DFT results

compound & symmetry & case & functional & remark & result \\
\hline
ordered In₀.₇₅Ga₀.₂₅P₀.₇₅As₀.₂₅ & Pm & -1.5% biaxial strain in the (001) plane & r2SCAN meta-GGA & without LO-TO splitting & highest optical phonon frequency at Γ 354 1/cm \\
ordered CdBr₀.₂₅Cl₁.₇₅ & Pm & - & rVV10 & - & conduction-band effective mass 0.32 m_0 \\
BeS₂Se₂Zn₃ & Amm2 & - & r2SCAN meta-GGA & - & conduction-band effective mass 0.22 m_0 \\
Al₃CuRh₂ & P3m1 & - & WC & - & mean density of states in a window of roughly ±0.2 eV centred on E_F 0.545 states/eV per atom \\
Ca₂InN₄P & Pmn2₁ & - & DFT (PBEsol) & - & softest optical mode frequency at q = 0 (negative if unstable) 76.97 1/cm \\
AlRbTe₂ & I4/mcm & - & PET-MAD-S 1.6 (machine-learned potential) & - & V/N 34.7 Å3/atom \\
Ge₂Os₃Sc₃Si & P6̄2m & - & DFT-LDA & - & V/N 15.1 Å3/atom \\
F₆MoPb & R3̄ & - & BEEF-vdW & - & largest atomic spin magnetic moment 1.703 μ_B \\
FeHf₂Mo & Fm3̄m & - & MACE-MPA-0 (machine-learned potential) & - & V/N 17.0 Å3/atom \\
AlBN₂ & Pm & - & HSE06 hybrid DFT & - & calculated minimum direct band gap 4.473 eV \\
MgTaZr & Cmme & - & DFT-LDA & - & calculated electronic band gap 0.00 eV \\
Ag₂Cu₃Ni & P3̄m1 & +1% uniaxial strain along [0001] & r2SCAN meta-GGA & - & mean density of states in a window of roughly ±0.2 eV centred on E_F 0.445 states/eV per atom; strain energy per atom 0.799 meV/atom; axial stress under uniaxial loading (tensile positive) 1.627 GPa \\
CdCu₂S₂Se₂Si & C2 & - & WC & doubtful: it includes the strain energy of another functional's geometry & E_f -0.44 eV per atom \\
lutetium oxide fluoride (LuOF) & Pnma & - & HSE06 hybrid DFT & - & calculated minimum direct band gap 7.127 eV \\
RhPdZnAl & P4mm & - & DFT-LDA & - & softest optical mode frequency at q = 0 (negative if unstable) 128.8 1/cm \\
MoS₃SnTe & P3m1 & at 4 GPa & PBEsol+DMFT & - & largest screened d-shell local moment in the paramagnetic phase 0.000 μ_B; largest instantaneous d-shell moment m_inst 1.740 μ_B; m*/m_band 1.011 \\
AlAs₄BGa₂ & P4̄2m & - & DFT-LDA & - & C13 61.28 GPa; C33 130.2 GPa; C44 67.10 GPa; polycrystalline Poisson's ratio ν (Hill average) 0.244; estimated Vickers hardness (empirical correlation) 8.090 GPa; longitudinal wave velocity of the polycrystalline aggregate 5.602 km/s \\
AuInSTe & I2₁2₁2₁ & - & HSE06 hybrid DFT & - & calculated electronic band gap 0.20 eV \\
SrPb2O2F2 & C2/m & - & r2SCAN+rVV10 & - & V/N 19.0 Å3/atom \\
AlPSi & P3m1 & - & r2SCAN meta-GGA & - & calculated electronic band gap 1.28 eV \\
SrRhGa & P4/nmm & +0.75% biaxial strain in the (001) plane & HSE06 hybrid DFT & - & mean density of states in a window of roughly ±0.2 eV centred on E_F 0.151 states/eV per atom; strain energy per atom 1.036 meV/atom; average in-plane normal stress (+ tensile, − compressive) 1.041 GPa \\
SnGe3S2Se2 & R3m & -1% biaxial strain in the (0001) plane & SG4 & - & strain energy per atom 1.464 meV/atom; average in-plane normal stress (+ tensile, − compressive) -1.038 GPa \\
magnesium boronitride (Mg₃BN₃) & P4/mmm & +3% biaxial strain in the (001) plane, other dimensions held & rMS-RPBEl & - & strain energy per atom 15.11 meV/atom; average in-plane normal stress (+ tensile, − compressive) 7.169 GPa \\
CuHfPd₂ & I4/mmm & - & r2SCAN meta-GGA & - & unit-cell parameter a 3.959 Å; cell parameter along the c axis 7.784 Å; volumetric mass density 12.38 g/cm³; average nearest-neighbour interatomic distance 2.776 Å \\